{"formula": "BeSiN2", "sg": "P41212", "xc": "a calculation of effective masses (r2SCAN on HSE06's structure, without spin-orbit coupling)", "magnitude of the exchange splitting of the conduction band edge [eV]": 0.00, "interband spacing to the next-higher band at the electron band edge [eV]": 0.58, "smallest energy separation to the next band among states near the valence band maximum [eV]": 0.38, "hole effective mass in the lightest direction [m_0]": 1.26, "maximum eigenvalue of the hole effective-mass tensor [m_0]": 2.24, "splitting between the spin-up and spin-down valence band maxima [eV]": 0.00}
{"formula": "RaCo2F6", "sg": "Fm-3m, #225", "xc": "HSE06 hybrid DFT", "theoretical VBM–CBM gap [eV]": 5.1}
{"formula": "Sc3As2Se", "sg": "Immm, #71", "xc": "r2SCAN meta-GGA", "B0 [GPa]": 90}
{"formula": "tantala", "sg": "Pmmn, #59", "case": "Zr_Ta", "xc": "the study of a defect (r2SCAN, against HSE06's band edges, with one trapped carrier's self-interaction removed)", "dopant E_form (mid-gap Fermi level) [eV]": 0.80}
{"formula": "Mg7Cd2O9", "sg": "Immm, #71", "xc": "r2SCAN meta-GGA", "G [GPa]": 99, "Young's modulus (Y) [GPa]": 246}
{"formula": "SrPoO3", "sg": "R-3, #148", "xc": "r2SCAN meta-GGA", "theoretical VBM–CBM gap [eV]": 3.2}
{"formula": "SrCaBN2Cl", "sg": "Pnma, #62", "xc": "r2SCAN meta-GGA", "formation enthalpy [eV/atom]": -1.6}
{"formula": "ScH2Br", "sg": "P-6m2, #187", "xc": "r2SCAN meta-GGA", "formation enthalpy [eV/atom]": -1.0}
{"formula": "Cd2RuCl6", "sg": "C2/m", "case": "(001) surface", "xc": "r2SCAN meta-GGA", "valence band maximum below the vacuum level [eV]": 5.8}
{"formula": "LiBa4BiTe3", "sg": "Pmmn, #59", "case": "V_Te⁰", "xc": "r2SCAN+rVV10", "total magnetic moment change ΔM upon vacancy formation [μ_B]": 0.00}
{"formula": "VW4", "sg": "I4/m", "xc": "r2SCAN meta-GGA", "B0 [GPa]": 296}
{"formula": "ScAsTe", "sg": "P4/nmm, #129", "xc": "r2SCAN meta-GGA", "volume per atom [Å³ per atom]": 22}
{"formula": "Mg7MnScGa8Al7O32", "sg": "P1", "xc": "r2SCAN meta-GGA", "remark": "the magnetic order is undecided", "site magnetic moment (max.) [μ_B]": 3.93}
{"formula": "Co4Ge3As", "sg": "Pm", "case": "(011) surface, slab: large", "xc": "r2SCAN meta-GGA", "H adsorption energy (r2SCAN) [eV]": -0.42, "S adsorption energy (r2SCAN) [eV]": -1.23, "E_ads(H) − E_ads(S) (r2SCAN) [eV]": 0.81}
{"formula": "CaSnAs2", "sg": "I-42d, #122", "xc": "HSE06+D3", "magnetic moment [μ_B/atom]": 0.0}
{"formula": "Be2GeSiAs4", "sg": "I-4, #82", "xc": "r2SCAN meta-GGA", "B0 [GPa]": 72}
{"formula": "La12OsMo11N36", "sg": "P1, #1", "xc": "HSEsol", "formation enthalpy [eV/atom]": -0.9}
{"formula": "B20 manganese monosilicide", "case": "(110)-oriented surface, slab: large", "xc": "RPBE", "RPBE-calculated carbon adsorption energy ΔE_C* [eV]": 2.00, "RPBE-calculated oxygen adsorption energy ΔE_O* [eV]": -0.66, "carbon adsorption energy minus oxygen adsorption energy calculated with the RPBE functional [eV]": 2.67}
{"formula": "Ti4Pt2CN2", "sg": "P-3m1, #164", "xc": "r2SCAN meta-GGA", "formation enthalpy [eV/atom]": -1.3}
{"formula": "Ca2Ti3Ge4", "sg": "P21/c, #14", "xc": "r2SCAN meta-GGA", "theoretical VBM–CBM gap [eV]": 0.0}
{"formula": "Cu3Cd2Al3Te6Se2", "sg": "P2, #3", "xc": "r2SCAN meta-GGA", "mass density [g/cm^3]": 5.32, "energy relative to competing phases [meV per atom]": 34, "cohesive energy [eV/atom]": 3.21}
{"formula": "RbAc2GaSe5", "sg": "I4/mcm, #140", "xc": "HSE06 hybrid DFT", "magnetic moment [μ_B/atom]": 0.0}
{"formula": "V2RuOs2Te", "sg": "I4/mmm", "xc": "r2SCANh", "mass density [g/cm^3]": 10.94, "energy relative to competing phases [meV per atom]": 216}
{"formula": "V2SiO4", "sg": "Imma, #74", "case": "v_Si⁰, Si-rich", "xc": "r2SCAN meta-GGA", "formation energy E_f [eV]": 2.7}